Computed values

Co2Ni2GeSi3 [Pm], +2.4% biaxial strain in the (001) plane, other dimensions held / GGA-PBE / mean distance to the nearest neighbour: 2.326 Å / shortest distance from Si to its first shell of neighbours: 2.298 Å / longest distance from Si to its first shell of neighbours: 2.766 Å
cubic LiMg₂Ag [Fm3̄m, No. 225], ε = +1.5% along [111], all other strain components zero / r²SCAN / mean distance to the nearest neighbour: 2.873 Å / shortest distance from Mg to its first shell of neighbours: 2.873 Å / longest distance from Mg to its first shell of neighbours: 2.913 Å
monoclinic Zr₂Ti₂Pt₃Si₅ [C2, No. 5], keeping the Zr₂Ti₂Ge₃Si₅ lattice / r²SCAN / mean distance to the nearest neighbour: 2.573 Å / mean distance from the Pt site to its 14 nearest neighbours: 2.957 Å
Mo2Re2S5Se3 [Cm], +3.6% biaxial strain in the (100) plane, other dimensions held / PBE+D3(BJ) / mean distance to the nearest neighbour: 2.434 Å / shortest distance from Se to its first shell of neighbours: 2.518 Å / longest distance from Se to its first shell of neighbours: 2.558 Å
hexagonal ReRu₉ [P6̄m2, No. 187], (0001)-plane biaxial strain: +1%, cell clamped out of plane / LDA / mean distance to the nearest neighbour: 2.623 Å / shortest distance from Re to its first shell of neighbours: 2.646 Å / longest distance from Re to its first shell of neighbours: 2.706 Å
monoclinic Al₄Te₂SeS [Pm, No. 6], (100)-plane biaxial strain: +1%, cell clamped out of plane / GGA-PBE / mean distance to the nearest neighbour: 2.510 Å / shortest distance from Al to its first shell of neighbours: 2.348 Å / longest distance from Al to its first shell of neighbours: 2.694 Å
monoclinic HfWO₄ [Pc, No. 7], +2.4% [001]/[010] shear strain / GGA-PBEsol / mean distance to the nearest neighbour: 2.037 Å / shortest distance from Hf to its first shell of neighbours: 2.031 Å / longest distance from Hf to its first shell of neighbours: 2.185 Å
tetragonal Ca₂ZrTiO₄S₂ [I4mm, No. 107], keeping the Pb₂ZrTiO₄S₂ lattice / LDA / mean distance to the nearest neighbour: 2.132 Å / mean distance from the Ca site to its 4 nearest neighbours: 2.381 Å